Computed values

[r²SCAN] O at an interstitial site in amorphous InGaZnO4 formed by cooling at 3 K/ps, at a site where it rests at charge 0 as a peroxide ion, with O bonded to In at 2.19 Å, In at 2.22 Å, Zn at 2.26 Å, and O bonded to Ga at 2.10 Å, Zn at 2.11 Å (remark: a learned potential made the glass; not checked against measurements, and a related check on crystals missed; the RPA puts such levels lower in energy; one site in one model): transition level below conduction band (0/-2) = 0.93 eV
[r2SCAN ΔSCF on HSE06 geometries] HfO2/SiO2 on (001) Si0.5Ge0.5 coherently strained to silicon, O atom (bonded to 1 Si at 1.66 Å and 1 P at 1.66 Å with an angle of 151°; bonded to the added P; 0.1 Å into the Si0.5Ge0.5 from the Si0.5Ge0.5/SiO2 interface at the channel's upper face) at a Si dangling bond (backed by one Ge, one O and one Si) with P in place of the Si (charge 0; 0.5 Å into the Si0.5Ge0.5 from the Si0.5Ge0.5/SiO2 interface at the channel's upper face) in a stack (remark: atoms' shifts narrowly missed their lab check; one small model of the interface; the alloy is an ordered stand-in; includes this model's interface dipole): core-level O 1s binding-energy shift (relative to the mean line inside the amorphous SiO2 on the channel's upper face without the defect) = -0.90 eV